compound; case; functional; remark; E_seg relative to a substitutional site in bulk CuAl2 (negative if bound) [eV]
Sn replacing Cu at the (101)[010] STGB in θ-CuAl2; substitutional for Cu in the GB plane, 0.92 nm² per solute; DFT-r2SCAN; "not checked against measurements; a lower structure of the clean boundary exists"; -0.45